Computed values

At the LDA level, CuRu₃ (Pm3̄m) (remark: doubtful: it includes the strain energy of another functional's geometry) shows a mixing energy relative to Cu and Ru in the Fm3̄m structure of 310.8 meV atom⁻¹.